Calculated properties

With r²SCAN+U+rVV10, we obtain for AgCl6Tl2V (C2/m, no. 12) a ⟨μ_spin(V)⟩ including induced moments of 2 Bohr magnetons.

With r²SCAN+rVV10, we obtain for Cd5TeS4 (P3m1) a CBM effective mass of 0.16 m0.

Calculations on AgGd2RbS4 (Cmcm, no. 63) with r²SCAN+rVV10 yield a distance between the nearest silver and sulfur atoms of 2.48 Å, a distance between the nearest gadolinium and sulfur atoms of 2.76 Å and a distance between the nearest rubidium and sulfur atoms of 3.16 Å.

With GW (G0W0@r²SCAN), we obtain for Ag2CdSiTe4 (I-42m) a calculated band gap of 1.20 eV.

Calculations on Pd3Pt4Rh (Immm, no. 71) with r²SCAN yield an absorption cross section per particle volume (C_abs/V) for a small sphere immersed in water, 400 to 700 nm of 11 μm²/μm³ and an absorption cross section per particle volume (C_abs/V) for a small sphere immersed in water, 700 to 1350 nm of 1.5 μm²/μm³.

With HSE06, we obtain for AuBr6InTl2 (P1, no. 1) a calculated minimum vertical gap between the valence and conduction bands of 3.06 eV, a calculated band-gap energy (incl. SOC) of 2.68 eV and a calculated min. direct gap (incl. SOC) of 2.97 eV.

Calculations on PbZnO2 (Pmn21) with r²SCAN+rVV10 yield a hole density-of-states effective mass of 3.9 m0, a VB effective density of states at 300 K of 1.9e+20 per cm³ and a VB1–VB2 splitting of 0.26 eV.

With r²SCAN, we obtain for AgCo2Y2 (P4/mbm, no. 127) an unscreened Drude ħω_p of 3.09 eV, a lowest unscreened intraband plasma energy over electric-field directions of 2.99 eV, a ħω of the lowest plasmon of 12.51 eV, a LSPR quality factor −ε′/ε″ (λ = 633 nm) of 0.18, an opaque-surface solar absorptance α_sol of 41 % and a visible light transmittance of a 10 nm film of 27 %.

Calculations on Bi4GaPd15 (P4/mmm, no. 123) with r²SCAN yield a ρ × λ (worst axis) of 33.2 ×10⁻¹⁶ Ω m².

Calculations on CeGd3N4 (P2/c, no. 13) with r²SCAN yield an E_f of -1.76 eV atom⁻¹.

With r²SCAN+rVV10, we obtain for C16H13NO5S2Se (P2_1, no. 4) a number of electrons in occupied 2p states per N atom of 3.1, a DOS-weighted average of E − E_VBM over occupied N 2p states of -7.21 eV, a number of electrons in occupied 4p states per Se atom of 3.5, a DOS-weighted average of E − E_VBM over occupied Se 4p states of -3.43 eV, a number of electrons in occupied 3p states per S atom of 2.5 and a DOS-weighted average of E − E_VBM over occupied S 3p states of -4.70 eV.

With r²SCAN, we obtain for ScIn3S6 (P21/m) an E_f of -1.04 eV atom⁻¹.

Calculations on As4Ca2GaNi3 (P-4m2, no. 115) with r²SCAN yield a distance between the nearest nickel and arsenic atoms of 2.34 Å, a distance between the nearest gallium and arsenic atoms of 2.54 Å and a distance between the nearest calcium and arsenic atoms of 3.13 Å.

Calculations on Ag2S2SeTe (Cc, no. 9) with r²SCAN+rVV10 yield a second-order elastic constant C44 of 9.9 GPa, a second-order elastic constant C55 of 7.1 GPa, a second-order elastic constant C66 of 14.5 GPa, a second-order elastic constant C15 of -2.0 GPa, a second-order elastic constant C25 of -7.3 GPa and a second-order elastic constant C35 of -12.5 GPa.

Calculations on Tl2HfSnS5 (Cmc21) with r²SCAN+rVV10 yield a hull distance of 59 meV atom⁻¹, an E_coh per atom of 4.26 eV atom⁻¹, a density of 6.15 g cm⁻³ and a formation energy with SOC of -0.861 eV atom⁻¹.

With r²SCAN, we obtain for As3GePd4Sr2 (P-4m2, no. 115) an unscreened Drude ħω_p of 4.36 eV, a lowest unscreened intraband plasma energy over electric-field directions of 3.57 eV, a ħω of the lowest plasmon of 13.83 eV, a LSPR quality factor −ε′/ε″ (λ = 633 nm) of 0.96, an opaque-surface solar absorptance α_sol of 38 % and a visible light transmittance of a 10 nm film of 50 %.

Calculations on Cu4Pt4Rh (I4/mmm, no. 139) with r²SCAN yield an absorption cross section per particle volume (C_abs/V) for a small sphere immersed in water, 400 to 700 nm of 16 μm²/μm³ and an absorption cross section per particle volume (C_abs/V) for a small sphere immersed in water, 700 to 1350 nm of 2.5 μm²/μm³.

Calculations on Ba3CoO6Sc (R-3c, no. 167) with r²SCAN+U shifted to the HSE06 gap yield an energy at which direct absorption first reaches 1 per micrometre of 4.62 eV, a calculated E_onset − E_g of 0.17 eV, an energy at which direct absorption first reaches 10 per micrometre of 4.73 eV, a direct-transition absorption coefficient α(589 nm) of 0.00 per μm and an ideal solar cell efficiency for a 0.5 μm thick absorber with direct absorption only of 0.0 %.

Calculations on Tl3PbU3Se8 (R-3m) with r²SCAN+rVV10 yield an E_f of -1.11 eV atom⁻¹.

Calculations on Cu2O3Sr (Cmmm, no. 65) with r²SCAN yield a B_0 of 108 GPa.

Calculations on AsSb2Te (R-3m, no. 166) with r²SCAN+rVV10 yield an absorptive part of the interband relative permittivity at 0.5 eV of 103, an absorptive part of the interband relative permittivity at 0.75 eV of 85, an absorptive part of the interband relative permittivity at 1 eV of 59, an absorptive part of the interband relative permittivity at 1.25 eV of 33, an absorptive part of the interband relative permittivity at 1.5 eV of 20 and an absorptive part of the interband relative permittivity at 2 eV of 11.

With r²SCAN+rVV10, we obtain for SrRhBi (P21/c) a mean interband ε″ (800–2500 nm) of 27.

Calculations on C17H15BrO2S (P-1) with r²SCAN+rVV10 shifted to the HSE06 gap yield an energy at which direct absorption first reaches 1 per micrometre of 3.58 eV, a calculated E_onset − E_g of 0.03 eV, an energy at which direct absorption first reaches 10 per micrometre of 3.58 eV, a direct-transition absorption coefficient α(589 nm) of 0.00 per μm and an ideal solar cell efficiency for a 0.5 μm thick absorber with direct absorption only of 0.9 %.

With r²SCAN+rVV10, we obtain for Se6V2W (C2/m, no. 12) a volume per atom of 20.8 Å3/atom.

With r²SCAN, we obtain for Sn2V (P6_222, no. 180) an unsigned on-site spin magnetic moment (V, w/ SOC) of 2.37 Bohr magnetons.

Calculations on C12H16CoN2O8 (Imm2, no. 44) with r²SCAN+rVV10 yield a distance between the nearest hydrogen and oxygen atoms of 0.98 Å, a distance between the nearest hydrogen and carbon atoms of 1.08 Å, a distance between the nearest carbon and oxygen atoms of 1.26 Å, a distance between the nearest nitrogen and carbon atoms of 1.34 Å, a C–C nearest-neighbor distance of 1.39 Å and a distance between the nearest cobalt and oxygen atoms of 2.05 Å.

With r²SCAN+rVV10, we obtain for GeS (R3m, no. 160) an E_f of -0.20 eV atom⁻¹. In the lab, GeS (Pnma) shows a formation enthalpy of -69 kJ/mol, or -0.358 eV/atom (298 K).

Calculations on FePd2Se2 (Ibam) with r²SCAN yield a number of electrons in occupied 3d states per Fe atom of 6.6, a band center ε_3d − E_F of occupied Fe states of -3.06 eV, a number of electrons in occupied 4d states per Pd atom of 9.2, a band center ε_4d − E_F of occupied Pd states of -2.74 eV, a number of electrons in occupied 4p states per Se atom of 4.4 and a band center ε_4p − E_F of occupied Se states of -4.61 eV.

With r²SCAN, we obtain for Pd25Ge9 (P-3) a second-order elastic constant C15 of 5.0 GPa.

With r²SCAN, we obtain for Cu4Ga8Yb (I4/mmm, no. 139) a B_0 of 97 GPa.

Calculations on LiO6OsSr2 (Fm-3m, no. 225) with r²SCAN yield a volume per atom of 12.0 Å3/atom.

Calculations on Na2GaRhO4 (P2/m) with r²SCAN yield a distance between the nearest gallium and oxygen atoms of 2.00 Å, a distance between the nearest rhodium and oxygen atoms of 2.06 Å and a distance between the nearest sodium and oxygen atoms of 2.32 Å.